Computed values

Task: estimate the r2SCAN result for Mn2Sc2Ge2C [C2/m].
Answer: resistivity times mean free path along worst axis 86.3 ×10⁻¹⁶ Ω m²

Task: estimate the r2SCAN result for Zr3NbPd12 [P4/mmm].
Answer: resistivity times mean free path along worst axis 68.3 ×10⁻¹⁶ Ω m² and spin polarisation of current 6 %

Q: What does r2SCAN give for Nb2Ta4C5 [C2/m]?
A: The resistivity times mean free path along worst axis is 22.8 ×10⁻¹⁶ Ω m².

Task: estimate the r2SCAN result for NiCoYP2 [I-4m2].
Answer: resistivity times mean free path along worst axis 33.8 ×10⁻¹⁶ Ω m²

Q: What does r2SCAN give for Pt5Y4Ca [P4/mmm]?
A: The resistivity times mean free path along worst axis is 12.5 ×10⁻¹⁶ Ω m².

Task: estimate the r2SCAN result for GaZrPd2 [Pmmn].
Answer: resistivity times mean free path along worst axis 17.8 ×10⁻¹⁶ Ω m²

Q: What does r²SCAN+rVV10 give for Zn3SrBa [Cmcm]?
A: The resistivity times mean free path along worst axis is 35.2 ×10⁻¹⁶ Ω m².

Task: estimate the r2SCAN result for In3La10As3 [P-62m].
Answer: resistivity times mean free path along worst axis 51.3 ×10⁻¹⁶ Ω m² and spin polarisation of current 0.0 %

Q: What does r2SCAN give for Ga2Zn7Ag2 [C2/m]?
A: The resistivity times mean free path along worst axis is 14.1 ×10⁻¹⁶ Ω m².

Task: estimate the r2SCAN result for Al2Ir3La [P6/mmm].
Answer: resistivity times mean free path along worst axis 23.5 ×10⁻¹⁶ Ω m²

Q: What does r²SCAN+U give for PtCuBa2O6 [P-3m1]?
A: The resistivity times mean free path along worst axis is 90.5 ×10⁻¹⁶ Ω m² and the spin polarisation of current is 30 %.

Q: What does r2SCAN give for Y5IrZn4 [P4/mmm]?
A: The resistivity times mean free path along worst axis is 19.6 ×10⁻¹⁶ Ω m².

Task: estimate the r2SCAN result for LiZr3In4 [P4/mmm].
Answer: resistivity times mean free path along worst axis 30.8 ×10⁻¹⁶ Ω m²

Task: estimate the r2SCAN result for beta′-RuNb.
Answer: resistivity times mean free path along worst axis 5.85 ×10⁻¹⁶ Ω m²

Task: estimate the r2SCAN result for Mg4Rh3Pd [I4/mmm].
Answer: resistivity times mean free path along worst axis 10.9 ×10⁻¹⁶ Ω m²

Q: What does r2SCAN give for Zn4Cu [Cm]?
A: The resistivity times mean free path along worst axis is 14.3 ×10⁻¹⁶ Ω m².